First-principles data

According to r2SCAN+rVV10, the reaction Al-O + HBr → Al-Br + H-O of one molecule with one Al-O bond in amorphous Al3O3N (mean over 2 typical bonds) (remark: barely checked against measurements; a learned potential made the glass; probably about 0.2 eV too low, to judge by coupled cluster on molecules; the search is unsure in glasses with a metal; many such bonds gave no path; the molecule may have easier ways to react; at some sites the attacked bond doesn't fully break) has a transition-state energy (relative to the free gas and the empty glass) of 4.51 eV.
At the RPBE//r2SCAN+rVV10 level, the etch step (*Ge)GeCl3 + Br(g) → *Ge• + GeBrCl3(g) (Br• breaking the last Ge-Ge back bond; once the site has reacted with 2 Cl2) on Ge(100)-(2×1) surface with every surface dimer terminated by one Cl per atom (1.28 nm² slab cell) (remark: r2SCAN+rVV10 missed its lab check on barriers; includes the strain of a crowded layer; semilocal DFT tends to lower or remove radicals' barriers; without the halogen atom's spin-orbit coupling) shows a transition-state energy (relative to the separated reactants) of 0.48 eV.
At the rev-vdW-DF2//r2SCAN+rVV10 level, the etch step (*N)(*O)2Si(NH2) + HCl(g) → (*N)(*O)2SiCl + NH3(g) (HCl replacing NH2) on a-Si2N2O with coverages of 1.7 nm⁻² for NH2, 3.4 nm⁻² for OH and 3.4 nm⁻² for NH (1.18 nm² slab cell, reaction at the Si with starting bonds of 1.63 and 1.64 Å to O and 1.71 and 1.72 Å to N, of which the 1.71 Å one is cleaved) (remark: r2SCAN+rVV10 missed its lab check on barriers; a higher saddle may lie on the way; its edge-sharing tetrahedra may be unusually reactive; one patch of a glass that a learned potential made; one site of one small amorphous model; the saddle covers only a later part of the step; the surface is metastable, as it has a lower form) shows a transition-state energy (relative to the separated reactants) of -0.19 eV.
At the rev-vdW-DF2 on r2SCAN+rVV10 geometries level, the reaction B-C + HBr → B-Br + H-C of one molecule with one B-C bond in amorphous SiBCN with 8 at.% H (Si28B24N54C8H10 model) (at one 1.61 Å bond picked for a low transition state and for a low product, with the attacked B bonded to 2 N and 1 C, and the leaving C to 4 B at angles of 109°, 111° and 118° to the bond) (remark: barely checked against measurements; the glass is a bond-switching model; this glass's gap and easiest reactions may be those of defects; probably about 0.2 eV too low, to judge by coupled cluster on molecules) shows a transition-state energy (relative to the free gas and the empty glass) of 1.38 eV and an activation barrier (from the molecule's lowest state beside the bond) of 2.15 eV.
At the rev-vdW-DF2 on r2SCAN+rVV10 geometries level, the reaction Si-C + CH3OH → Si-OCH3 + H-C of one molecule with one Si-C bond in silicon oxycarbide (amorphous, 9 at% C, 0 at% H, model formula Si42C10O64) (one representative site: d(Si–C) = 1.92 Å, attacked Si neighbors 2 O + 2 C, leaving C neighbors 4 Si, ∠Si–C–Si = 100°, 110°, 113° from this bond) (remark: barely checked against measurements; the glass is a bond-switching model; probably about 0.2 eV too low, to judge by coupled cluster on molecules) shows a transition-state energy (relative to the free gas and the empty glass) of 3.22 eV and an activation barrier (from the molecule's lowest state beside the bond) of 3.77 eV.
At the r2SCAN on r2SCAN+rVV10 geometries level, the reaction Si-O + HBr → Si-Br + H-O of one molecule with one Si-O bond in Si4O5N2 with an amorphous structure (attacked Si centre linked to 3 O and 1 N, at one 1.64 Å bond selected for a low-lying TS and product, leaving O shared by 2 Si at an angle of 94°) (remark: barely checked against measurements; a learned potential made the glass; probably about 0.2 eV too low, to judge by coupled cluster on molecules) shows a transition-state energy (relative to the free gas and the empty glass) of 0.28 eV and an activation barrier (from the molecule's lowest state beside the bond) of 0.36 eV.
According to PBE0-D3(BJ) on r2SCAN+rVV10 geometries, the reaction Si-C + HCl → Si-Cl + H-C of one molecule with one Si-C bond in amorphous SiOCN with 11 at.% H (Si40O40N18C10H14 model) (lowest value found among bonds of this type) (remark: barely checked against measurements; the glass is a bond-switching model; probably about 0.2 eV too low, to judge by coupled cluster on molecules; includes a lasting rearrangement of the glass; a higher saddle may lie on the way) has a transition-state energy (relative to the free gas and the empty glass) of 0.63 eV.
According to PBE0-D3(BJ) on r2SCAN+rVV10 geometries, the reaction C=C + NH3 → C(NH2)-CH of one molecule with one C=C bond in amorphous C96H54 (a-C:H, [H] = 36 at.%) (lowest value found among bonds of this type) (remark: barely checked against measurements; the glass is a bond-switching model; probably about 0.2 eV too low, to judge by coupled cluster on molecules) has a transition-state energy (relative to the free gas and the empty glass) of 1.65 eV.
At the HSE06-D3(BJ)//r2SCAN+rVV10 level, the reaction O-H* + WCl5 → O-WCl4* + HCl (first ligand exchange) on monoclinic HfO2(-111) with hydroxyl coverages of 2.3 OH/nm² (terminal) and 2.3 OH/nm² (bridging) (in-plane supercell area 1.31 nm²) (remark: r2SCAN+rVV10 missed its lab check on barriers; a higher saddle may lie on the way) shows a transition-state energy (relative to the separated reactants) of -2.06 eV and a reverse barrier (from the adsorbed products) of 1.25 eV.
According to r2SCAN on r2SCAN+rVV10 geometries, the reaction Ge-Se + HCl → Ge-Cl + H-Se of one molecule with one Ge-Se bond in amorphous GeSe2 (at one 2.36 Å bond picked as typical, with the attacked Ge bonded to 4 Se, and the leaving Se to 2 Ge at an angle of 102° to the bond) (remark: barely checked against measurements; a learned potential made the glass; probably about 0.2 eV too low, to judge by coupled cluster on molecules) has a transition-state energy (relative to the free gas and the empty glass) of 1.38 eV and an activation barrier (from the molecule's lowest state beside the bond) of 0.67 eV.
At the r2SCAN+rVV10 level, the reaction O-H* + AlMe2(OiPr) → O-AlMe(OiPr)* + CH4 (first ligand exchange) on hydroxylated monoclinic ZrO2(-111) with 2.3 singly coordinated (terminal) OH, 2.3 bridging OH and 2.3 H2O per nm² (in-plane supercell area 1.33 nm²) (remark: this method missed its lab check on barriers) shows a transition-state energy (relative to the separated reactants) of -1.92 eV and a reverse barrier (from the adsorbed products) of 2.31 eV.
According to rev-vdW-DF2 on r2SCAN+rVV10 geometries, the reaction Sn-O + H2O → Sn-OH + H-O of one molecule with one Sn-O bond in ZnSnO3 with an amorphous structure (a single bond of length 2.02 Å selected for low TS energy, target Sn bound to 5 O, departing O bound to 1 Zn plus 2 Sn at 117° and 141° from the bond) (remark: barely checked against measurements; a learned potential made the glass; other bonds change too; probably about 0.2 eV too low, to judge by coupled cluster on molecules; the search is unsure in glasses with a metal; the energy may include a settling of the glass) has a transition-state energy (relative to the free gas and the empty glass) of 0.74 eV.
According to r2SCAN on r2SCAN+rVV10 geometries, the reaction W-O + HBr → W-Br + H-O of one molecule with one W-O bond in WO3 with an amorphous structure (at one 1.7 Å bond picked for a low transition state, with the attacked W bonded to 5 O, and the leaving O to 1 W) (remark: barely checked against measurements; a learned potential made the glass; its cells are open ones, with large voids; probably about 0.2 eV too low, to judge by coupled cluster on molecules; the search is unsure in glasses with a metal; the attacked bond doesn't fully break) has a transition-state energy (relative to the free gas and the empty glass) of 0.02 eV and an activation barrier (from the molecule's lowest state beside the bond) of 0.27 eV.
According to r2SCAN+rVV10, the reaction Ge-Ge + H2O → Ge-OH + H-Ge of one molecule with one Ge-Ge bond in GeSe with an amorphous structure (one typical site, d(Ge–Ge) = 2.5 Å, attacked Ge bound to 2 Se + 2 Ge, leaving Ge to 2 Se + 2 Ge, ∠(attacked–leaving–neighbor) = 92°, 99°, 144°) (remark: barely checked against measurements; a learned potential made the glass; probably about 0.2 eV too low, to judge by coupled cluster on molecules) has a transition-state energy (relative to the free gas and the empty glass) of 1.57 eV and an activation barrier (from the molecule's lowest state beside the bond) of 2.11 eV.
At the r2SCAN+rVV10 level, the reaction Si-H + H2 → Si-H + H2 of one molecule with one Si-H bond in Si-rich hydrogenated amorphous silicon nitride (a-SiN:H, 13 at.% H, Si52N56H16 supercell) (averaged over 3 representative bonds) (remark: barely checked against measurements; the glass is a bond-switching model; probably about 0.2 eV too low, to judge by coupled cluster on molecules) shows a transition-state energy (relative to the free gas and the empty glass) of 2.53 eV and an activation barrier (from the molecule's lowest state beside the bond) of 2.41 eV.
At the r2SCAN+rVV10 level, the etch step (*O)3Si(OH) + HF(g) + NH3(g) → (*O)3SiF + H2O(g) + NH3(g) (HF replacing OH, with NH3 as the proton's relay) on α-quartz SiO2(10-10) with 7.6 vicinal silanols per nm² (1.31 nm² cell) (remark: this method missed its lab check on barriers; a higher saddle may lie on the way; the saddle covers only a later part of the step) shows a transition-state energy (relative to the separated reactants) of -0.69 eV.
At the rev-vdW-DF2 on r2SCAN+rVV10 geometries level, the reaction Si-O + H2S → Si-SH + H-O of one molecule with one Si-O bond in La2Si2O7 with an amorphous structure (single typical site: bond length 1.66 Å, Si under attack with 4 O neighbors, departing O with 2 Si neighbors and a bond angle of 118°) (remark: barely checked against measurements; a learned potential made the glass; other bonds change too; probably about 0.2 eV too low, to judge by coupled cluster on molecules; the search is unsure in glasses with a metal; the highest of 2 saddles; a higher saddle may lie on the way) shows a transition-state energy (relative to the free gas and the empty glass) of 2.41 eV.
At the r2SCAN+rVV10 level, the reaction B-O + H2 → B-H + H-O of one molecule with one B-O bond in borosilicate glass (Si30B8O72 model, Si:B = 15:4) (a single 1.38 Å bond, picked for its low product energy, between the attacked B (bound to 3 O) and the leaving O (bound to 2 B, bond angle 130°)) (remark: barely checked against measurements; the glass is a bond-switching model; probably about 0.2 eV too low, to judge by coupled cluster on molecules) shows a transition-state energy (relative to the free gas and the empty glass) of 1.89 eV and an activation barrier (from the molecule's lowest state beside the bond) of 1.98 eV.
According to rev-vdW-DF2 on r2SCAN+rVV10 geometries, the reaction Ga-O + CH3OH → Ga-OCH3 + H-O of one molecule with one Ga-O bond in InGaZnO4 with an amorphous structure (one bond chosen for a low-lying TS, d(Ga–O) = 1.84 Å, ∠Ga–O–Ga = 114° and 152° from this bond, 4 O on the attacked Ga, 3 Ga on the leaving O) (remark: barely checked against measurements; a learned potential made the glass; other bonds change too; probably about 0.2 eV too low, to judge by coupled cluster on molecules; the search is unsure in glasses with a metal; the attacked bond doesn't fully break; a higher saddle may lie on the way) has a transition-state energy (relative to the free gas and the empty glass) of 1.23 eV.
According to r2SCAN+rVV10, the reaction Al-O + H2 → Al-H + H-O of one molecule with one Al-O bond in amorphous Zr2Al2O7 (at one 1.73 Å bond picked as typical, with the attacked Al bonded to 4 O, and the leaving O to 2 Al and 1 Zr at angles of 117° and 130° to the bond) (remark: barely checked against measurements; a learned potential made the glass; other bonds change too; probably about 0.2 eV too low, to judge by coupled cluster on molecules; the search is unsure in glasses with a metal; the attacked bond doesn't fully break) has a transition-state energy (relative to the free gas and the empty glass) of 2.25 eV.
According to r2SCAN on r2SCAN+rVV10 geometries, the reaction Al-O + H2 → Al-H + H-O of one molecule with one Al-O bond in amorphous Al2SiO5 (at one 1.92 Å bond picked for a low transition state, with the attacked Al bonded to 5 O, and the leaving O to 3 Al at angles of 124° and 127° to the bond) (remark: barely checked against measurements; a learned potential made the glass; probably about 0.2 eV too low, to judge by coupled cluster on molecules; the search is unsure in glasses with a metal) has a transition-state energy (relative to the free gas and the empty glass) of 0.74 eV and an activation barrier (from the molecule's lowest state beside the bond) of 0.83 eV.
According to r2SCAN+rVV10, the reaction Na-O + H2 → Na-H + H-O of one molecule with one Na-O bond in Na2Si2O5 with an amorphous structure (at one 2.41 Å bond picked for a low transition state, with the attacked Na bonded to 4 O, and the leaving O to 1 Si and 4 Na at angles of 76°, 89°, 112° and 137° to the bond) (remark: barely checked against measurements; a learned potential made the glass; other bonds change too; probably about 0.2 eV too low, to judge by coupled cluster on molecules; the search is unsure in glasses with a metal) has a transition-state energy (relative to the free gas and the empty glass) of 1.42 eV.
At the PBE0-D3(BJ) on r2SCAN+rVV10 geometries level, the reaction Ge-O + CH3OH → Ge-OCH3 + H-O of one molecule with one Ge-O bond in GeO2 with an amorphous structure (single typical site: bond length 1.74 Å, Ge under attack with 4 O neighbors, departing O with 2 Ge neighbors and a bond angle of 126°) (remark: barely checked against measurements; a learned potential made the glass; probably about 0.2 eV too low, to judge by coupled cluster on molecules; the highest of 2 saddles) shows a transition-state energy (relative to the free gas and the empty glass) of 1.07 eV.
According to rev-vdW-DF2 on r2SCAN+rVV10 geometries, the reaction Hf-O + NH3 → Hf-NH2 + H-O of one molecule with one Hf-O bond in Hf2Si2O5N2 with an amorphous structure (local environment of one bond selected as typical: 2.03 Å long, 5 O and 1 N on the attacked Hf, 1 Si and 2 Hf on the outgoing O, whose other bonds lie at 84° and 131° to it) (remark: barely checked against measurements; a learned potential made the glass; other bonds change too; probably about 0.2 eV too low, to judge by coupled cluster on molecules; the search is unsure in glasses with a metal; the attacked bond doesn't fully break) has a transition-state energy (relative to the free gas and the empty glass) of 1.92 eV.